Simulation summary

* hexagonal WO3 (P6/mmm), (11-20) surface, 12.3 Å film: HSEsol ionization potential 7.62 eV